Simulation summary

Ba2TiZrO6 (space group Fm-3m); PBEsol+U; cell volume per atom: 13.8 Å^3/atom
CaAl$_2$HfO$_6$ (space group I-42m); GGA-PBEsol; cell volume per atom: 9.7 Å^3/atom
ZrV$_3$Si$_4$ (space group Pm), on the lattice of ZrTi3Si4; optB86b-vdW; calculated energy band gap: 0.00 eV
TiTaO$_4$ (space group P-4m2); r²SCAN; total magnetic moment per atom: 0.16 Bohr magnetons per atom